hydroxylated (001) face of monoclinic-phase HfO2 with bridge-bonded OH at an areal density of 7.6 nm⁻², band of the O-H stretch of OH bonded to two Hf (3 modes per cell) at the reacting site before the step O-H* + MoO2Cl2 → O-MoO2Cl* + HCl, 1.1 nm² supercell by r²SCAN+rVV10 (remark: not checked against measurements) => surface-normal component of the infrared intensity per cell 32 km/mol